Computed values

α-cristobalite SiO2(101) with 4.9 single silanols per nm², C atom (in C6H17N2OZr; bonded to 2 H, N and C; one of 2 alike) of the adsorbed product of the step O-Zr(NEtMe)3* + H2O → O-Zr(NEtMe)2(OH)* + HNEtMe (earlier: Zr(NEtMe)4 binds at O-H and loses NEtMe as HNEtMe), coverage 0.61 per nm² by r2SCAN ΔSCF on r2SCAN+rVV10 geometries (remark: its lab check passed, but had no case like this; the product may have lower forms) → carbon 1s ionisation energy referred to the adsorbate-free surface's vacuum level after calibration against a single measured line 290.64 eV